Simulation summary

| crystal | space group | case | functional | formation energy [eV] |
|---|---|---|---|---|
| hexagonal MgCo6SbAs3 | P-6m2, hexagonal | neutral antisite Mg on the Co sublattice (4-fold site), 33-atom simulation cell, with respect to the elemental phases | DFT-r2SCAN | 0.75 |